DFT results

An O atom (bonded to 2 Ga and 1 Zn at 1.85 to 2.07 Å) in amorphous InGaZnO4 quenched at 3 K/ps (pristine structure from quench run 8) was studied in r²SCAN with semicore states (remark: such values missed their lab check; a learned potential made the glass; the sign means little, as η is near 1), where its ¹⁷O quadrupolar coupling constant C_Q equals 2.57 MHz.
An O atom (bonded to 3 In; 3.61 Å from the defect) at an O vacancy holding one H (charge +1; as H on metal; the missing O was bonded to 3 In and 1 Ga; nearest metals In at 2.1 Å, In at 2.4 Å, In at 2.5 Å, Ga at 3.2 Å and Ga at 3.4 Å) in amorphous In-Ga mixed oxide with a molar In-to-Ga ratio of 3:1 was studied in LAK on r²SCAN geometries (remark: such values missed their lab check; a learned potential made the glass; includes a lasting rearrangement of the glass), where its ¹⁷O quadrupolar coupling constant C_Q equals 3.78 MHz.